Within PET-MAD-S 1.6 (machine-learned potential), a substitutional W impurity at the Hf site (14-fold site) in Hf$_{3}$Ru$_{4}$Al in No. 166 (1/12 substitution) is found to have a ΔE$_{sub}$ of 1.62 eV.
Within HSE06, a neutral Si vacancy (next to 4 Si) in Ge5Si5C2 in P3m1 (36-atom cell) is found to have a calculated energy gap between occupied and unoccupied states of 0.000 eV.
Be$_{3}$ZnCd$_{2}$Se$_{3}$Te$_{3}$ in No. 157 was studied in LDA (remark: doubtful: it includes the strain energy of another functional's geometry), where its alloy formation enthalpy from the P3m1 parent compounds BeCdSeTe and BeZnSeTe equals -2.339 meV atom⁻¹.
Neutral interstitial H in CdS in No. 160 (supercell size: 24 atoms) was studied in OFR2 (remark: doubtful: the moment doesn't fit the electron count, so bands are partly filled on this k-mesh), where its total spin magnetic moment of the cell equals 0.777 Bohr magnetons and its largest atomic spin magnetic moment equals 0.145 Bohr magnetons.